La2Cu3Zn5 (Ibam); DFT-r2SCAN; average partial charge on lanthanum by Bader partitioning: 1.43 e; average partial charge on copper by Bader partitioning: -0.51 e; average partial charge on zinc by Bader partitioning: -0.27 e
Sn2Se3 (Pnma); r2SCAN+rVV10; average partial charge on tin by Bader partitioning: 1.14 e; average partial charge on selenium by Bader partitioning: -0.76 e
Fr2MoO2S2 (C2/c); r2SCAN+rVV10; average partial charge on francium by Bader partitioning: 0.87 e; average partial charge on molybdenum by Bader partitioning: 2.20 e; average partial charge on oxygen by Bader partitioning: -1.03 e; average partial charge on sulfur by Bader partitioning: -0.94 e
Ag4CuCl7 (Cm); r2SCAN+U+rVV10; average partial charge on silver by Bader partitioning: 0.71 e; average partial charge on copper by Bader partitioning: 0.99 e; average partial charge on chlorine by Bader partitioning: -0.55 e
Mg2AgAl3 (P63/mmc); DFT-r2SCAN; average partial charge on magnesium by Bader partitioning: 1.55 e; average partial charge on silver by Bader partitioning: -2.43 e; average partial charge on aluminum by Bader partitioning: -0.22 e
La2Al3 (Cmce); DFT-r2SCAN; average partial charge on lanthanum by Bader partitioning: 1.16 e; average partial charge on aluminum by Bader partitioning: -0.77 e
YCo2Ga (Pmma); DFT-r2SCAN; average partial charge on yttrium by Bader partitioning: 1.59 e; average partial charge on cobalt by Bader partitioning: -0.40 e; average partial charge on gallium by Bader partitioning: -0.79 e
FeVAsO6 (P42nm); r2SCAN+U; average partial charge on iron by Bader partitioning: 1.98 e; average partial charge on vanadium by Bader partitioning: 2.25 e; average partial charge on arsenic by Bader partitioning: 2.90 e; average partial charge on oxygen by Bader partitioning: -1.19 e